{"compound": "trigonal Ba2NiO6Pd", "space_group": "P-3m1", "method": "DFT-r2SCAN", "maximum zone-centre phonon frequency ω_max of the modelled cell [1/cm]": 621.6}
{"compound": "tetragonal GaGeV4", "space_group": "P4/mmm", "method": "SCAN+rVV10", "remark": "doubtful: it includes the strain energy of another functional's geometry", "formation enthalpy [eV atom⁻¹]": -0.35}
{"compound": "monoclinic Ga2SeTe2", "space_group": "Cc", "system": "(010)-plane biaxial strain: -1%", "method": "DFT-PBEsol", "strain energy per atom [meV per atom]": 1.103, "mean biaxial stress (tension positive) [GPa]": -0.623}
{"compound": "post-perovskite magnesium metagermanate", "system": "(010)-plane biaxial strain: -2%", "method": "DFT-r2SCAN", "minimum optical phonon frequency ω_min at the Γ point (imaginary modes negative) [1/cm]": 128.8, "direction-averaged optical dielectric constant": 3.581, "n_∞ (orientational average)": 1.892, "experiment": "unstrained MgGeO3 (phase not stated): refractive index = 1.741 (at 589 nm, least principal value)"}